{"formula": "Ga4Al2NSb5", "sg": "P3m1", "xc": "vdW-DF-cx", "enthalpy of formation [eV/atom]": 0.00}
{"formula": "Ru2TaNbN4", "sg": "P3m1", "xc": "DFT (r2SCAN)", "enthalpy of formation [eV/atom]": -0.29}